Relaxed structures from a DFT study of interstitial H near the interface of SiO2 on GaN(1-100)

They can include metastable forms and reference structures, such as a clean host or a free molecule. Learned potentials proposed many of the starting structures, and made any amorphous part.

A periodic cell (Ga80H5N80O70Si35, charge +1), relaxed in r2SCAN:
270
Lattice="12.7344 0 0 0 10.3688 0 -0.7418 0.9081 25.2844" pbc="T T T"
N 10.897 4.71 0.422
Ga 10.903 2.736 0.595
N 4.575 4.837 0.628
Ga 1.392 8.045 0.602
N 10.85 9.896 0.642
N 1.46 10.035 0.598
Ga 1.403 2.797 0.685
N 7.718 4.615 0.704
N 1.396 4.75 0.671
Ga 10.933 7.943 0.653
Ga 7.738 8.017 0.694
Ga 4.592 2.881 0.801
Ga 4.549 8.057 0.796
N 4.62 10.012 0.827
Ga 7.73 2.701 0.944
N 7.696 9.983 0.906
Ga 12.518 0.241 1.492
Ga 9.34 5.367 1.549
Ga 12.483 5.428 1.472
N 12.509 2.191 1.574
Ga 2.969 5.481 1.591
N 9.343 7.315 1.629
N 12.549 7.38 1.589
Ga 9.344 0.213 1.721
Ga 2.983 0.281 1.689
N 2.98 2.232 1.684
N 9.403 2.158 1.727
Ga 6.169 5.426 1.653
N 2.919 7.422 1.671
N 6.157 7.369 1.685
Ga 6.145 0.266 1.836
N 6.11 2.206 1.835
Ga 12.506 2.825 3.412
N 2.969 4.811 3.436
N 9.343 4.775 3.424
N 12.501 4.787 3.353
Ga 12.529 8.009 3.422
N 12.523 9.973 3.375
Ga 9.366 2.823 3.52
Ga 2.963 2.855 3.5
N 6.148 4.801 3.498
Ga 2.938 8.025 3.498
Ga 6.153 8 3.519
Ga 9.346 7.973 3.464
N 9.346 9.93 3.527
N 2.961 9.982 3.501
Ga 6.144 2.852 3.606
N 6.143 9.948 3.612
Ga 1.349 5.43 4.335
Ga 10.941 5.421 4.343
Ga 10.958 0.224 4.376
Ga 1.348 0.251 4.366
N 1.352 2.206 4.38
N 10.957 2.181 4.413
Ga 4.543 5.443 4.401
Ga 7.763 5.423 4.389
N 1.352 7.381 4.415
N 4.535 7.388 4.428
N 7.758 7.367 4.423
N 10.954 7.37 4.391
Ga 4.534 0.248 4.455
Ga 7.764 0.228 4.45
N 4.532 2.202 4.463
N 7.769 2.187 4.452
Ga 1.356 2.837 6.212
Ga 10.931 2.831 6.232
N 1.358 4.793 6.195
N 4.553 4.796 6.248
N 7.751 4.785 6.238
N 10.927 4.787 6.204
Ga 1.365 8.02 6.245
Ga 10.947 8.01 6.228
N 1.361 9.975 6.215
N 10.941 9.963 6.225
Ga 4.545 2.843 6.273
Ga 7.755 2.832 6.269
Ga 4.54 8.018 6.264
Ga 7.749 8.011 6.254
N 4.538 9.968 6.278
N 7.748 9.962 6.28
Ga 2.945 5.434 7.135
Ga 9.345 5.423 7.147
Ga 12.51 5.429 7.135
Ga 12.519 10.606 7.148
N 2.941 2.197 7.152
N 6.153 2.197 7.175
N 9.346 2.193 7.186
N 12.511 2.192 7.155
Ga 6.158 5.429 7.156
N -0.206 7.38 7.206
N 2.945 7.386 7.206
N 6.141 7.378 7.175
N 9.357 7.373 7.16
Ga 2.94 10.611 7.157
Ga 6.141 10.608 7.162
Ga 9.352 10.605 7.151
Ga -0.237 2.839 8.968
Ga 2.95 2.838 8.965
Ga 6.152 2.841 8.997
Ga 9.322 2.833 9.015
N -0.231 4.795 8.99
N 2.946 4.796 8.98
N 6.163 4.795 9.011
N 9.336 4.784 9.003
Ga -0.19 8.02 9.048
Ga 6.134 8.018 9.005
Ga 9.355 8.019 8.98
N -0.217 9.967 8.991
N 2.946 9.973 8.995
N 6.132 9.967 8.993
N 9.337 9.973 8.992
Ga 2.95 8.028 9.052
N 1.351 2.181 9.862
N 4.55 2.188 9.879
N 10.919 2.2 9.935
Ga 4.55 5.444 9.881
Ga 7.76 5.409 9.947
Ga 10.914 5.42 9.923
Ga 1.362 5.46 9.889
N 7.756 7.359 9.871
Ga 1.368 10.585 9.923
Ga 4.539 10.596 9.912
Ga 7.723 10.626 9.877
Ga 10.93 10.609 9.895
N 7.726 2.215 9.97
N 4.54 7.393 9.988
N 10.941 7.37 9.952
N 1.39 7.402 10.085
Ga 1.361 2.867 11.626
Ga 7.759 8.034 11.65
Ga 4.535 2.845 11.673
Ga 10.905 2.845 11.749
N 1.348 4.832 11.72
N 4.55 4.805 11.695
N 4.515 9.969 11.743
N 7.706 9.979 11.681
N 10.927 9.96 11.721
Ga 7.688 2.832 11.829
N 7.79 4.778 11.84
N 10.901 4.798 11.796
Ga 4.568 8.034 11.843
Ga 10.935 8.017 11.761
N 1.374 9.949 11.758
Ga 1.416 8.031 12.002
N 2.919 2.241 12.531
N -0.199 2.158 12.619
Ga -0.214 5.43 12.636
N 6.239 7.335 12.619
Ga 9.304 10.585 12.592
N 6.064 2.142 12.75
N 9.322 2.151 12.652
Ga 2.981 5.439 12.651
Ga 6.133 5.381 12.671
N 9.315 7.418 12.667
Ga -0.221 10.531 12.67
Ga 6.121 10.546 12.681
Ga 2.947 10.623 12.731
Ga 9.353 5.448 12.819
N -0.253 7.344 12.907
N 3.089 7.385 13.102
H 9.355 2.411 13.639
O 2.758 4.484 14.149
Si -0.031 2.684 14.247
Si 2.846 2.9 14.157
O 5.972 4.412 14.206
O 6.104 9.536 14.206
O 9.144 9.785 14.197
H 2.84 10.314 14.212
O -0.39 4.341 14.272
Si 6.365 7.961 14.267
Si 9.206 8.193 14.268
O -0.245 9.638 14.271
Si 5.717 2.841 14.355
H 11.374 4.559 14.54
Si 12.139 8.096 14.521
O 9.85 4.978 14.617
O 1.444 2.363 14.791
O 4.212 2.407 14.835
Si 3.619 7.498 14.888
O 7.828 7.572 14.892
O 5.195 7.079 14.952
O 10.595 7.771 14.955
O 11.571 1.936 15.092
O 6.575 2.122 15.486
O 3.675 8.935 15.676
O 2.822 6.463 15.829
O 0.155 7.384 15.751
Si 9.479 4.688 16.206
O 8.015 4.059 16.276
Si 11.418 2.25 16.683
O 10.541 3.59 16.74
Si 7.324 2.699 16.786
O 8.324 1.488 17.072
O 0.141 2.575 17.266
O 9.56 5.869 17.287
Si 3.895 9.169 17.288
Si 0.09 7.595 17.378
O 10.8 0.998 17.471
Si 2.773 6.419 17.465
O 0.398 9.171 17.578
O 2.79 10.292 17.675
O 1.23 6.583 17.926
O 3.632 7.704 17.948
O 5.294 9.627 17.983
O 6.487 3.063 18.1
O 3.403 5.087 18.11
Si 9.354 1.07 18.212
O 11.457 7.297 18.159
Si 1.446 9.954 18.519
Si 10.109 6.555 18.652
Si 0.489 2.445 18.849
O 8.967 10.03 18.805
O 1.708 3.398 19.143
O 0.833 0.909 19.172
O 8.928 7.521 19.16
O 9.402 2.248 19.322
O 4.255 2.861 19.315
Si 3.152 4.027 19.319
Si 5.832 2.598 19.505
Si 5.63 9.872 19.583
O 11.955 2.928 19.702
O 1.848 8.919 19.665
O 6.102 1.037 19.76
O 10.465 5.621 19.945
Si 8.526 8.907 19.865
O 6.911 8.979 20.066
Si 10.609 2.394 20.408
O 4.291 9.636 20.488
O 6.446 3.4 20.773
O 3.167 4.704 20.773
Si 2.936 8.785 20.838
O 10.901 0.905 20.925
O 3.409 7.268 20.936
O 8.202 5.33 21.164
O 5.524 5.808 21.222
O 9.413 9.112 21.22
Si 9.8 5.085 21.338
O 10.136 3.502 21.475
Si 3.928 5.891 21.527
Si 6.734 4.781 21.56
O 12.057 8.989 21.771
Si 10.715 9.918 21.789
O 2.063 9.167 22.13
O 10.375 5.766 22.722
Si 0.584 9.297 22.785
O 3.506 5.779 23.098
O 0.314 10.884 23.107
O 6.733 4.676 23.181
O 10.532 10.448 23.297
O 2.628 0.892 23.845
O 8.21 11.046 23.824
O 8.282 6.616 23.948
O 5.427 11.072 23.887
Si 9.888 6.475 24.109
O 5.638 6.818 24.128
O 0.557 8.434 24.148
Si 9.743 1.046 24.283
Si 1.094 1.294 24.258
Si 6.913 5.861 24.259
O 10.084 2.612 24.363
O 0.786 2.858 24.365
Si 4.045 6.619 24.362
O 10.45 7.938 24.369
Si 6.859 1.17 24.546
Si 4.03 1.304 24.5
O 4.076 2.9 24.542
O 3.477 8.098 24.511
H 7.046 8.728 24.471
O 6.948 2.742 24.668
H 0.684 5.996 24.988

A periodic cell (Ga80H5N80O70Si35, charge +1), relaxed in r2SCAN:
270
Lattice="12.7344 0 0 0 10.3688 0 -0.7418 0.9081 25.2844" pbc="T T T"
N 10.894 4.714 0.426
Ga 10.901 2.739 0.595
N 4.573 4.839 0.623
Ga 1.389 8.047 0.6
N 10.848 9.899 0.641
N 1.458 10.036 0.593
Ga 1.4 2.798 0.678
N 7.716 4.617 0.701
N 1.392 4.751 0.665
Ga 10.93 7.946 0.651
Ga 7.736 8.019 0.69
Ga 4.59 2.883 0.795
Ga 4.547 8.059 0.791
N 4.618 10.014 0.822
Ga 7.728 2.702 0.941
N 7.694 9.986 0.902
Ga 12.517 0.243 1.489
Ga 9.336 5.37 1.55
Ga 12.482 5.43 1.471
N 12.508 2.192 1.57
Ga 6.167 5.428 1.649
Ga 2.967 5.482 1.585
N 9.34 7.317 1.625
N 12.547 7.382 1.587
Ga 9.341 0.216 1.719
Ga 2.981 0.283 1.684
N 2.977 2.234 1.678
N 9.4 2.16 1.725
N 2.918 7.423 1.666
N 6.155 7.37 1.68
Ga 6.143 0.268 1.832
N 6.107 2.207 1.83
N 12.499 4.789 3.35
Ga 12.504 2.826 3.408
N 2.965 4.812 3.429
N 9.341 4.777 3.422
Ga 12.526 8.012 3.419
N 12.52 9.975 3.371
Ga 9.364 2.825 3.517
Ga 2.96 2.856 3.494
N 6.145 4.803 3.492
Ga 2.935 8.027 3.493
Ga 6.151 8.001 3.515
Ga 9.344 7.975 3.461
N 9.343 9.932 3.524
N 2.958 9.983 3.495
Ga 6.14 2.854 3.602
N 6.14 9.95 3.608
Ga 1.347 5.432 4.33
Ga 10.939 5.423 4.34
Ga 7.761 0.23 4.446
Ga 10.955 0.226 4.372
Ga 1.345 0.252 4.362
N 1.35 2.208 4.375
N 7.766 2.189 4.446
N 10.954 2.183 4.408
Ga 4.539 5.445 4.394
Ga 7.759 5.425 4.384
N 1.35 7.382 4.41
N 4.532 7.389 4.422
N 7.755 7.368 4.418
N 10.951 7.372 4.386
Ga 4.531 0.249 4.45
N 4.528 2.204 4.456
Ga 1.353 2.838 6.208
Ga 10.929 2.832 6.227
N 1.355 4.793 6.189
N 4.548 4.797 6.239
N 7.748 4.787 6.232
N 10.925 4.788 6.198
Ga 1.362 8.021 6.24
Ga 7.746 8.013 6.249
Ga 10.945 8.012 6.224
N 1.358 9.976 6.21
N 10.939 9.965 6.221
Ga 4.54 2.844 6.267
Ga 7.752 2.833 6.263
Ga 4.535 8.02 6.258
N 4.533 9.97 6.272
N 7.745 9.963 6.275
N 2.937 2.198 7.147
N 12.508 2.194 7.15
Ga 2.941 5.436 7.13
Ga 6.152 5.43 7.144
Ga 9.343 5.424 7.139
Ga 12.509 5.431 7.13
Ga 9.35 10.607 7.146
Ga 12.517 10.608 7.145
N 6.149 2.197 7.167
N 9.343 2.194 7.18
N -0.209 7.381 7.199
N 2.941 7.387 7.2
N 6.137 7.379 7.167
N 9.354 7.375 7.153
Ga 2.936 10.612 7.155
Ga 6.137 10.609 7.156
Ga -0.238 2.838 8.965
Ga 2.944 2.839 8.961
Ga 6.146 2.84 8.989
Ga 9.321 2.834 9.009
N -0.232 4.795 8.982
N 2.942 4.797 8.973
N 6.154 4.793 8.996
N 9.334 4.786 8.994
Ga -0.191 8.023 9.041
Ga 2.944 8.029 9.048
Ga 6.126 8.019 8.996
Ga 9.354 8.021 8.974
N -0.22 9.969 8.986
N 2.941 9.973 8.992
N 6.127 9.968 8.987
N 9.335 9.975 8.987
N 1.349 2.182 9.858
N 4.546 2.188 9.871
N 10.915 2.202 9.93
Ga 4.543 5.444 9.872
Ga 7.748 5.41 9.918
Ga 10.918 5.422 9.91
Ga 1.358 5.462 9.891
N 7.752 7.359 9.86
N 10.939 7.371 9.944
Ga 1.363 10.586 9.926
Ga 4.533 10.596 9.908
Ga 7.72 10.626 9.867
Ga 10.929 10.611 9.892
N 7.722 2.215 9.959
N 4.536 7.393 9.981
N 1.386 7.404 10.079
Ga 1.353 2.869 11.626
Ga 7.746 8.041 11.634
Ga 4.527 2.844 11.665
Ga 10.911 2.842 11.749
N 1.346 4.834 11.711
N 4.547 4.803 11.684
N 4.51 9.967 11.739
N 7.702 9.981 11.673
N 10.928 9.962 11.718
Ga 7.683 2.82 11.818
N 7.77 4.771 11.815
N 10.899 4.8 11.782
Ga 4.558 8.032 11.837
Ga 10.952 8.021 11.754
N 1.365 9.949 11.76
Ga 1.406 8.03 12
N 2.917 2.241 12.526
N 9.317 2.149 12.645
N -0.203 2.163 12.613
Ga 2.973 5.436 12.641
N 6.236 7.331 12.608
N 9.311 7.418 12.646
Ga 9.305 10.581 12.584
N 6.061 2.137 12.739
Ga -0.207 5.402 12.691
Ga 6.118 5.378 12.664
Ga 9.337 5.472 12.693
Ga 6.114 10.542 12.674
Ga -0.224 10.552 12.683
Ga 2.939 10.626 12.728
N -0.256 7.34 12.904
N 3.086 7.385 13.098
H 9.351 2.397 13.635
O 2.815 4.486 14.147
Si -0.037 2.772 14.235
Si 2.845 2.9 14.155
O -0.386 4.365 14.237
O 5.997 4.401 14.199
O 6.113 9.529 14.199
O 9.146 9.77 14.186
H 2.839 10.309 14.208
Si 5.715 2.834 14.344
Si 6.362 7.952 14.256
Si 9.204 8.18 14.256
O -0.275 9.639 14.272
Si 12.133 8.092 14.513
H 10.843 4.747 14.566
O 9.853 4.962 14.673
O 1.44 2.376 14.774
O 4.216 2.394 14.827
O 5.192 7.07 14.942
Si 3.616 7.497 14.881
O 7.828 7.551 14.877
O 10.588 7.735 14.94
O 11.585 1.964 15.083
O 6.58 2.11 15.472
O 3.686 8.933 15.673
O 2.814 6.47 15.828
O 0.149 7.402 15.755
O 8.017 4.04 16.281
Si 9.479 4.649 16.319
Si 11.449 2.229 16.673
Si 7.32 2.669 16.781
O 10.556 3.568 16.796
O 8.335 1.472 17.062
O 0.164 2.555 17.272
O 9.545 5.854 17.35
Si 3.897 9.17 17.284
Si 0.088 7.609 17.38
O 10.813 0.981 17.457
Si 2.769 6.426 17.462
O 0.387 9.185 17.59
O 2.788 10.29 17.67
O 1.228 6.597 17.928
O 3.636 7.705 17.946
O 5.293 9.633 17.987
O 6.491 3.041 18.096
O 3.398 5.093 18.11
Si 9.37 1.059 18.201
O 11.454 7.301 18.16
Si 1.449 9.959 18.523
Si 10.123 6.567 18.697
O 8.975 10.025 18.805
Si 0.499 2.446 18.857
O 0.854 0.916 19.193
O 1.702 3.418 19.157
O 8.934 7.523 19.193
O 9.412 2.241 19.31
O 4.25 2.853 19.286
Si 3.156 4.028 19.315
Si 5.824 2.594 19.501
Si 5.626 9.872 19.587
O 11.957 2.929 19.699
O 1.848 8.917 19.662
O 6.093 1.037 19.776
Si 8.526 8.917 19.879
O 10.49 5.631 19.978
O 6.911 8.984 20.069
Si 10.613 2.389 20.403
O 4.29 9.626 20.493
O 6.43 3.414 20.76
O 3.204 4.686 20.776
Si 2.933 8.776 20.836
O 10.909 0.901 20.919
O 3.397 7.254 20.919
O 8.211 5.321 21.165
O 5.538 5.832 21.223
O 9.405 9.128 21.235
Si 9.808 5.075 21.356
O 10.137 3.49 21.474
Si 3.939 5.892 21.523
Si 6.735 4.788 21.557
O 12.053 8.984 21.773
Si 10.718 9.922 21.795
O 2.062 9.152 22.13
O 10.38 5.751 22.74
Si 0.584 9.291 22.784
O 3.511 5.784 23.092
O 0.318 10.879 23.1
O 6.731 4.678 23.177
O 10.539 10.459 23.299
O 2.628 0.893 23.839
O 8.211 11.048 23.82
O 8.282 6.615 23.944
O 5.426 11.074 23.882
Si 9.887 6.475 24.117
O 5.639 6.822 24.126
O 0.554 8.431 24.148
Si 9.741 1.052 24.283
Si 1.093 1.293 24.253
Si 6.912 5.862 24.257
O 10.079 2.618 24.362
O 0.782 2.856 24.359
Si 4.046 6.622 24.358
O 10.447 7.94 24.367
Si 6.858 1.171 24.542
Si 4.029 1.306 24.495
O 4.075 2.902 24.537
O 3.477 8.101 24.506
H 7.047 8.731 24.467
O 6.947 2.744 24.664
H 0.679 6 24.984

A periodic cell (Ga80H5N80O70Si35, net moment 1 μB), relaxed in r2SCAN:
270
Lattice="12.7344 0 0 0 10.3688 0 -0.7418 0.9081 25.2844" pbc="T T T"
N 10.893 4.71 0.405
Ga 10.905 2.737 0.584
N 4.572 4.848 0.622
Ga 10.932 7.942 0.641
Ga 1.392 8.05 0.599
N 10.851 9.896 0.636
N 1.463 10.04 0.592
Ga 1.404 2.802 0.678
N 7.711 4.618 0.688
N 1.395 4.755 0.661
Ga 7.738 8.023 0.684
Ga 4.593 2.89 0.795
Ga 4.55 8.067 0.797
N 4.622 10.021 0.82
Ga 7.732 2.706 0.938
N 7.698 9.992 0.895
Ga 12.519 0.244 1.487
Ga 9.337 5.369 1.535
Ga 12.48 5.431 1.461
N 12.511 2.195 1.565
Ga 6.17 5.433 1.645
Ga 2.967 5.487 1.588
N 9.342 7.318 1.617
N 12.547 7.383 1.58
Ga 9.347 0.217 1.715
Ga 2.985 0.289 1.685
N 2.981 2.24 1.676
N 9.406 2.162 1.717
N 2.919 7.429 1.666
N 6.16 7.376 1.677
Ga 6.148 0.273 1.83
N 6.111 2.213 1.826
N 12.503 4.792 3.34
Ga 12.509 2.829 3.406
N 2.97 4.816 3.428
N 9.346 4.78 3.409
Ga 12.53 8.013 3.416
N 12.526 9.977 3.366
Ga 9.371 2.828 3.512
Ga 2.966 2.861 3.496
N 6.152 4.808 3.486
Ga 2.94 8.031 3.495
Ga 6.158 8.005 3.516
Ga 9.35 7.976 3.457
N 9.35 9.934 3.517
N 2.965 9.988 3.493
Ga 6.148 2.858 3.6
N 6.147 9.954 3.603
Ga 1.35 5.435 4.332
Ga 10.944 5.425 4.337
Ga 7.769 0.233 4.446
Ga 10.962 0.228 4.372
Ga 1.351 0.255 4.363
N 1.355 2.211 4.371
N 7.775 2.192 4.44
N 10.961 2.185 4.403
Ga 4.546 5.449 4.394
Ga 7.768 5.428 4.383
N 1.354 7.386 4.406
N 4.539 7.394 4.418
N 7.762 7.372 4.413
N 10.956 7.374 4.381
Ga 4.539 0.254 4.451
N 4.536 2.208 4.451
Ga 1.36 2.841 6.21
Ga 10.939 2.835 6.229
N 1.361 4.797 6.184
N 4.557 4.801 6.232
N 7.76 4.79 6.224
N 10.935 4.791 6.191
Ga 1.368 8.023 6.243
Ga 10.954 8.013 6.226
N 1.365 9.979 6.205
N 10.949 9.967 6.215
Ga 4.551 2.848 6.267
Ga 7.765 2.836 6.263
Ga 4.544 8.023 6.26
Ga 7.757 8.015 6.251
N 4.543 9.973 6.268
N 7.757 9.966 6.269
N 2.947 2.201 7.138
N 12.517 2.196 7.148
Ga 2.948 5.438 7.13
Ga 6.163 5.433 7.145
Ga 9.355 5.426 7.146
Ga 12.515 5.432 7.139
N 9.364 7.377 7.15
N 6.16 2.201 7.157
N 9.355 2.197 7.175
N -0.202 7.383 7.197
N 2.95 7.39 7.195
N 6.146 7.383 7.162
Ga -0.209 10.61 7.15
Ga 2.945 10.615 7.155
Ga 6.149 10.612 7.156
Ga 9.361 10.609 7.15
Ga -0.227 2.84 8.974
Ga 2.957 2.842 8.96
Ga 6.163 2.845 8.986
Ga 9.341 2.838 9.014
N -0.224 4.796 8.983
N 2.951 4.799 8.964
N 6.168 4.798 8.986
N 9.351 4.788 8.989
Ga 6.141 8.021 9.001
Ga 9.369 8.02 8.981
N -0.208 9.969 8.983
N 2.953 9.975 8.984
N 6.142 9.97 8.979
N 9.35 9.975 8.982
Ga -0.183 8.021 9.05
Ga 2.953 8.03 9.051
N 1.366 2.181 9.852
N 4.562 2.189 9.857
N 7.739 2.215 9.945
N 10.93 2.203 9.934
Ga 4.554 5.445 9.869
Ga 7.767 5.41 9.93
Ga 10.927 5.417 9.944
Ga 1.366 5.459 9.902
N 7.763 7.363 9.855
N 10.95 7.37 9.945
Ga 1.376 10.585 9.929
Ga 4.547 10.598 9.902
Ga 7.736 10.627 9.87
Ga 10.942 10.612 9.902
N 4.547 7.395 9.975
N 1.397 7.404 10.074
Ga 1.374 2.875 11.629
Ga 7.772 8.037 11.641
Ga 4.547 2.85 11.655
N 1.357 4.838 11.712
N 4.557 4.808 11.672
N 4.528 9.964 11.723
N 7.72 9.982 11.669
N 10.943 9.956 11.717
Ga 7.71 2.838 11.807
Ga 10.937 2.852 11.77
N 7.784 4.78 11.791
N 10.903 4.8 11.797
Ga 4.571 8.029 11.842
Ga 10.955 8.007 11.768
N 1.383 9.937 11.753
Ga 1.409 8.017 12.011
N 2.946 2.232 12.514
N -0.166 2.15 12.6
N 9.334 2.151 12.638
Ga 6.144 5.383 12.645
N 6.248 7.339 12.607
N 9.32 7.422 12.648
Ga 9.323 10.586 12.591
N 6.085 2.145 12.712
Ga -0.218 5.373 12.745
Ga 2.98 5.419 12.65
Ga -0.207 10.552 12.681
Ga 2.956 10.62 12.715
Ga 6.131 10.55 12.661
Ga 9.339 5.44 12.81
N -0.244 7.327 12.907
N 3.098 7.374 13.107
H 9.363 2.428 13.622
Si 0.028 2.757 14.235
Si 2.888 2.869 14.157
O -0.201 4.339 14.246
O 5.985 4.417 14.177
O 2.875 4.456 14.153
O 6.095 9.543 14.186
O 9.167 9.776 14.189
H 2.879 10.286 14.191
Si 5.753 2.844 14.317
Si 6.372 7.97 14.254
Si 9.22 8.18 14.256
O -0.238 9.628 14.26
Si 12.15 8.087 14.511
O 9.46 5.02 14.586
O 1.501 2.303 14.777
O 4.269 2.36 14.814
O 5.209 7.084 14.947
Si 3.63 7.488 14.891
O 7.83 7.601 14.89
O 10.608 7.749 14.942
O 11.638 1.912 15.031
O 6.676 2.156 15.414
O 3.685 8.928 15.682
O 0.184 7.424 15.759
O 2.85 6.457 15.857
Si 9.358 4.697 16.16
O 7.891 4.139 16.522
Si 11.348 2.254 16.581
O 10.355 3.498 16.592
H -0.365 5.11 16.727
Si 7.254 2.702 16.817
O 8.213 1.467 17.148
O 9.633 5.864 17.243
O 0.021 2.656 17.252
Si 3.904 9.184 17.286
O 10.747 0.995 17.387
Si 0.095 7.62 17.382
Si 2.794 6.441 17.491
O 0.387 9.204 17.578
O 2.798 10.31 17.659
O 6.259 2.952 18.047
O 1.259 6.646 17.959
O 3.657 7.727 17.97
O 5.296 9.656 17.994
Si 9.34 1.068 18.189
O 3.422 5.119 18.171
O 11.472 7.331 18.192
Si 1.44 10.005 18.49
Si 10.122 6.548 18.618
Si 0.426 2.506 18.808
O 9.015 10.021 18.812
O 0.835 0.981 19.107
O 1.624 3.498 19.082
O 8.926 7.505 19.13
O 9.404 2.241 19.307
Si 3.091 4.034 19.338
O 4.128 2.806 19.382
Si 5.718 2.565 19.511
Si 5.628 9.858 19.598
O 11.936 2.943 19.745
O 1.828 9 19.669
O 6.042 1.03 19.847
Si 8.544 8.892 19.844
O 10.442 5.611 19.927
O 6.929 8.98 20.051
Si 10.582 2.394 20.412
O 4.304 9.566 20.509
O 6.377 3.437 20.716
O 3.117 4.67 20.815
Si 2.91 8.776 20.826
O 10.878 0.907 20.941
O 3.299 7.231 20.894
O 8.161 5.342 21.143
O 5.469 5.836 21.214
O 9.419 9.083 21.214
Si 9.762 5.085 21.312
O 10.076 3.499 21.47
Si 6.684 4.801 21.525
Si 3.87 5.889 21.52
O 12.058 8.989 21.767
Si 10.708 9.908 21.784
O 2.063 9.154 22.14
O 10.348 5.766 22.697
Si 0.582 9.295 22.782
O 3.474 5.805 23.101
O 0.314 10.883 23.105
O 6.694 4.682 23.15
O 10.528 10.428 23.299
O 2.63 0.9 23.837
O 8.212 11.053 23.814
O 8.268 6.608 23.931
O 5.429 11.085 23.88
Si 9.875 6.471 24.09
O 5.628 6.825 24.118
O 0.547 8.435 24.148
Si 6.896 5.856 24.238
Si 9.747 1.042 24.275
Si 1.095 1.297 24.252
O 10.095 2.607 24.353
O 0.787 2.861 24.358
Si 4.036 6.634 24.358
O 10.436 7.933 24.357
Si 6.862 1.181 24.537
Si 4.031 1.313 24.494
O 4.077 2.909 24.536
O 3.477 8.116 24.51
H 7.046 8.734 24.461
O 6.957 2.754 24.656
H 0.686 6.002 24.979
